DFT (r2SCAN) gives tetragonal BaCo<sub>2</sub>Si<sub>2</sub> (I4/mmm) a volume of 18.7 A^3/atom. PET-OMat-S (machine-learned potential) gives MnNi2Al3 (P4/mmm) a volume of 12.4 A^3/atom. SOGGA predicts that monoclinic ordered Sn<sub>0.5</sub>Si<sub>0.125</sub>Ge<sub>0.375</sub> (Cm) has a volume of 27.8 A^3/atom. r²SCAN+SOC gives orthorhombic Ir<sub>2</sub>CdGa (Cmmm) a volume of 15.2 A^3/atom. DFT (r2SCAN) gives tetragonal SrMg<sub>2</sub>As<sub>2</sub> (I4/mmm) a volume of 24.4 A^3/atom. PET-MAD-S 1.6 (machine-learned potential) predicts that orthorhombic Ti<sub>2</sub>Ir<sub>3</sub>RhSn<sub>2</sub> (C222) has a volume of 15.7 A^3/atom. r²SCAN+rVV10 gives Ni4Zn3Al (I4/mmm) a volume of 11.5 A^3/atom. GFN1-xTB (tight binding) predicts that Pb2SeTe (R-3m) (+1.5% biaxial strain in the (0001) plane) has a volume of 28.2 A^3/atom.